DFT results

According to GGA-PBEsol, triclinic calcium carbide [P-1] (P-1 (form 2) before relaxation) has an ε_s of 9.4.